DFT results

PBE predicts that TiNbSiGe (Cm) has an a-axis length of 8.897 Å, a lattice parameter b of 3.619 Å, a unit-cell parameter c of 4.658 Å, a theoretical density of 6.276 g cm⁻³, an average nearest-neighbor distance of 2.584 Å and a conventional-cell β of 121.6 °. PBEsol predicts that substitutional Sb on the Sn site (Sb_Sn) in Ag₃Zn₃CdSn (Pmm2, no. 25) (substituted fraction x = 1/4) has an a-axis length of 3.145 Å, a lattice parameter b of 8.345 Å, a unit-cell parameter c of 5.464 Å, an average bond length at the dopant site (14 nearest neighbors) of 3.172 Å and a volume change per atom of 0.539 %.